First-principles data

compound, symmetry, case, theory, mean distance from O to 3 Si neighbours (for the defect's O) [Å], net spin moment [μB]
4H-SiC, "P6_3mc, #186", "pair made of the O interstitial and an As dopant on a Si site (O_i–As_Si), polytype 4H, total charge Q = -1, local symmetry Cs", r2SCAN, 1.731, 0